Simulation summary

compound, symmetry, system, method, remark, ionization energy [eV]
potassium manganese hydride K2MnH6, Fm-3m, "(110)-oriented surface, 11.4-Å-thick slab", r2SCAN+rVV10, -, 6.03
HfZrSSe3, Cm, "sheet, number of layers: 2", rev-vdW-DF2, -, 5.84
TlF, -, "(010) film, about 9 Å thick, with K for the outermost Tl", PBEsol, -, 4.79
HgGaTeI, -, "cadmium on the gallium site (CdGa) in a sheet, 1/9 substitution", r2SCAN+rVV10, doubtful, 5.49